Simulation summary

intermetallic Mo$_{11}$Rh (Immm, no. 71) by r2SCAN (remark: the magnetic order is undecided) => magnetic moment per atom 0.02 μB/atom
thallium lead oxide TlPbO$_3$ (R3c, no. 161) by r2SCAN => magnetic moment per atom 0.00 μB/atom
CsOCN (Ima2, no. 46) by r2SCAN => magnetic moment per atom 0.00 μB/atom
CsRb₂KW₂O₈ (#164) by r2SCAN => magnetic moment per atom 0.00 μB/atom
Li2Th(CN2)3 (P63/mcm) by r2SCAN => magnetic moment per atom 0.00 μB/atom
NaSbSe2 (C2/c) by HSE06 => magnetic moment per atom 0.00 μB/atom
ordered ZrAs$_{0.5}$P$_{0.5}$ (R$\bar{3}$m, no. 166) by r2SCAN+rVV10 => magnetic moment per atom 0.00 μB/atom
CaNH (R3m, no. 160) by r2SCAN+rVV10 => magnetic moment per atom 0.00 μB/atom
TaO$_2$I$_2$ (I4/mmm, no. 139) by PBE => magnetic moment per atom 0.00 μB/atom
intermetallic Mg$_2$TlGa (Fm$\bar{3}$m, no. 225) by r2SCAN => magnetic moment per atom 0.00 μB/atom
CsGa$_3$Ge$_3$Te$_2$ (Amm2, no. 38) by r2SCAN => magnetic moment per atom 0.00 μB/atom
PbBi$_2$Si$_2$O$_8$ (R$\bar{3}$m, no. 166) by r2SCAN+rVV10 => magnetic moment per atom 0.00 μB/atom
InSiTe3 (P-31m) by rev-vdW-DF2 => magnetic moment per atom 0.00 μB/atom
Na$_2$TeO$_3$ (P2$_1$/c, no. 14) by r2SCAN+rVV10 => magnetic moment per atom 0.00 μB/atom
CdTaVO6 (Cm) by r2SCAN+rVV10 => magnetic moment per atom 0.00 μB/atom
lithium lutetium magnesium silicide LiLuMg$_2$Si$_2$ (P$\bar{3}$m1, no. 164) by r2SCAN => magnetic moment per atom 0.00 μB/atom
InGaS2 (R3m) by r2SCAN+rVV10 => magnetic moment per atom 0.00 μB/atom
intermetallic Re$_2$Cu$_8$Al$_5$ (I4/mmm, no. 139) by r2SCAN+rVV10 => magnetic moment per atom 0.00 μB/atom
NaBO$_2$ (Cmc2$_1$, no. 36) by r2SCAN => magnetic moment per atom 0.00 μB/atom
Tb$_2$Mg$_3$Si$_3$O$_{12}$ (Iba2, no. 45) by r2SCAN (remark: 4f moments left out) => magnetic moment per atom 0.00 μB/atom
famatinite Cu$_3$SbS$_4$ by HSE06 => magnetic moment per atom 0.00 μB/atom
barium copper arsenide BaCu$_2$As$_2$ (P$\bar{3}$m1, no. 164) by PBEsol => magnetic moment per atom 0.00 μB/atom
cesium mercury scandium telluride CsHgScTe$_3$ (Cmcm, no. 63) by r2SCAN => magnetic moment per atom 0.00 μB/atom
Hg$_2$BOF$_3$ (Cm, no. 8) by r2SCAN+rVV10 => magnetic moment per atom 0.00 μB/atom